crystal	space group	case	theory	remark	result	measured
triclinic Ga1 O8 P2 Sb1	#1	-	DFT (r2SCAN)	-	net spin moment 0.00 Bohr magnetons per atom	-
orthorhombic Cu1 Lu1 Pb1 S1 Se2	#63	-	DFT (r2SCAN)	without LO-TO splitting	top zone-centre optical mode 289 cm⁻¹	-
orthorhombic Br2 O4 Pb1	#70	-	DFT (r2SCAN)	-	heat of formation -0.16 eV/atom	-
cubic Be4 Co1 Ni3	#229	-	DFT (r2SCAN)	-	ρ(300 K) for 8 nm × 8 nm wire from r2SCAN 26.6 μΩ·cm	-
monoclinic Br6 Cs2 Ge1 Sn1	#11	compare: mixture	DFT-PBEsol	-	volume V from the PBE functional revised for solids (PBEsol) 36.68 Å3/atom; PBEsol formation energy -1.151 eV/atom	-
monoclinic Cu1 Pt2 S4	#10	-	DFT (r2SCAN)	-	theoretical bandgap 0.26 eV	-
triclinic Cl3 I1 N1 V1	#2	-	hybrid DFT (HSE06)	-	theoretical Eg^dir 2.42 eV	-
orthorhombic K4 Mg1 Mo1 N4	#23	gap: HSE06, wavelength: 589, thickness: 500	DFT-PBEsol	-	theoretical Kane energy parameter of the lowest vertical band-to-band transition 0.60 eV	-
cubic In2 Pb1 S4	#227	-	r2SCAN+rVV10	-	heat of formation -0.66 eV/atom	-
Li5Ti3Ge2B5O20	Cmcm	-	DFT (r2SCAN)	-	net spin moment 0.00 Bohr magnetons per atom	-
rhombohedral Li1 O2 Ta1	#160	-	r2SCAN, for one domain at 0 K	-	unsigned longitudinal piezoelectric modulus d in the c direction 0.3 pC/N	-
tetragonal P3 Pd9 Sb2 Sr1	#99	-	DFT (r2SCAN)	-	ρ 8.94 g/cm3; signed distance to the hull of all other phases (positive above) 53 meV per atom; atomization energy per atom 4.17 eV/atom; density of states at the Fermi level 0.55 per eV per atom	-
monoclinic In9 Pt13	#12	-	DFT (r2SCAN)	-	average volume per atom 17.7 Å3/atom	-
orthorhombic Sn2 Y1	#63	-	DFT (r2SCAN)	-	net spin moment 0.00 Bohr magnetons per atom	-
Hg2NbCl7	Cc	-	DFT (r2SCAN)	-	net spin moment 0.00 Bohr magnetons per atom	-
SrNdBi6	Fm-3m	-	r2SCAN+rVV10	-	heat of formation -0.52 eV/atom	-
hexagonal C1 Cs1 K1 O3	#194	-	G0W0 with spin-orbit coupling	-	theoretical bandgap 7.37 eV	-
O1 Zn1	-	-	DFT (r2SCAN)	-	r2SCAN high-frequency relative permittivity 4.37	electronic permittivity = 3.72 (2H)
cubic Al1 Be1 Cu2	#225	-	DFT (r2SCAN)	-	intermediate-to-maximum principal plasma frequency ratio 1	-
L10 MgIn	-	-	DFT (r2SCAN)	-	electrical resistivity at 300 K 5.4 μΩ·cm	-
Tl4V2O7	R-3m	-	r2SCAN+rVV10	-	net spin moment 0.00 Bohr magnetons per atom	-
tetragonal Ga4 Te1 Ti2	#129	-	r2SCAN+rVV10	-	ρ 7.00 g/cm3; signed distance to the hull of all other phases (positive above) 32 meV per atom; atomization energy per atom 3.99 eV/atom; density of states at the Fermi level 0.42 per eV per atom	-
Heusler Pd2TiIn	-	-	r2SCAN, for the best-conducting or the mean polarisation	above a zero of ε1 at 1.40 eV that is too damped to count	lowest plasmon energy (best-conducting or mean polarization) 12.33 eV	-
orthorhombic Ba1 Hg1 O2	#18	-	DFT-PBEsol	-	heat of formation -1.62 eV/atom	-